| Formula | Symmetry | System | Method | Remark | Result |
|---|---|---|---|---|---|
| Fe<sub>4</sub>Pd | Fmmm, #69 | - | DFT (PBEsol) | - | net spin moment 2.01 μB per atom |
| Ge3Si2C3 | Pm | +0.8% biaxial strain in the (100) plane | DFT (PBEsol) | - | volume 13.9 Å³ per atom |
| quartz (silicon dioxide) | P3<sub>2</sub>21, #154 | - | DFT-LDA | doubtful: it includes the strain energy of another functional's geometry | ΔE relative to P212121 -11.01 meV/atom |
| B1 yttrium mononitride | - | - | optB86b-vdW | - | isotropic Poisson ratio (VRH) 0.198; aggregate compressional wave velocity V<sub>P</sub> 7.566 km s⁻¹; isotropic aggregate V<sub>S</sub> 4.643 km s⁻¹; Debye temperature from elastic constants 625.5 K |
| Ti<sub>4</sub>NbN<sub>5</sub> | C2/m, #12 | - | r2SCAN meta-GGA | - | density of electronic states g(E) within roughly 0.2 eV on either side of the Fermi level 0.420 states/eV per atom |
| RePt<sub>9</sub> | P-6m2, #187 | at 12 GPa | DFT-LDA | - | volume 14.2 Å³ per atom |
| KInP2S7 | C2 | - | HSE06 hybrid DFT | - | calculated band gap 3.01 eV |
| Eu<sub>4</sub>La<sub>3</sub>Pt<sub>4</sub>Ni<sub>12</sub> | I-42m, #121 | - | PBE+U | - | unit-cell parameter a 7.526 Å; length of lattice vector c 14.50 Å |
| B<sub>2</sub>NP | P-6m2, #187 | at 6 GPa | GFN1-xTB (tight binding) | doubtful: it relaxed to a cell whose proportions differ from the given one's by over 8% | electron band mass 0.54 m_e |
| Pt<sub>3</sub>Ni<sub>3</sub>Al<sub>2</sub> | Pmmm, #47 | - | EAM (force field) | - | volume 13.4 Å³ per atom |
| monoclinic zirconium oxide | P2<sub>1</sub>/c, #14 | - | DFT-LDA | doubtful | hole effective mass m<sub>h</sub>* harmonically averaged over directions 2.336 m_e |
| HfVB<sub>2</sub> | Pmn2<sub>1</sub>, #31 | - | DFT (PBE) | - | density of electronic states g(E) within roughly 0.2 eV on either side of the Fermi level 0.417 states/eV per atom |